Computed values

PdZnP4 in Pc / PW91 / volume 17.7 Å³ per atom